Crystal & Case & Theory & Remark & Change in transition-state energy from the clean surface, with both energies relative to the gas [eV] \\
\hline
reaction Ir(EtCp)(cod)* → Ir(cyclo[CCH2CH2CHCHCH2CH2CH])(EtCp)* + H* on Ir(111) precovered with 5.6 NH per nm² & 1.61 nm² cell, cod: 1,5-cyclooctadiene & optB88-vdW//rev-vdW-DF2 & the same calculation in rev-vdW-DF2 missed its lab check on clean surfaces' barriers; the layer has a lower arrangement that the search missed; the layer rearranges into a higher form than its reference, and a lower one may exist; the search may have missed a lower arrangement of the layer; it binds differently on the clean surface & 0.93 \\
decomposition of adsorbed MoCl to Mo and Cl adatoms on Mo(110) precovered with 14.3 × 10¹⁴ Si atoms/cm² & cell cross-section 1.12 nm^2 & optB88-vdW//rev-vdW-DF2 & the same calculation in rev-vdW-DF2 missed its lab check on clean surfaces' barriers; the barrier may be too high, as the path starts above the reactants' lowest state; the surface itself rearranges & 0.30 \\